DFT results

Compound & Method & Remark & Formation energy relative to CH4(g), H2O(g) and H2(g) [eV] \\
\hline
CH3C(O)CC(CH3)O on Al/Ni-terminated NiAl(110) & rev-vdW-DF2 & this method missed its lab check & 4.27 \\